Calculations on MgRh₄Se₈ in F4̄3m, cubic with r²SCAN yield an average DOS within approximately ±0.4 eV of the Fermi level of 0.630 states/eV per atom.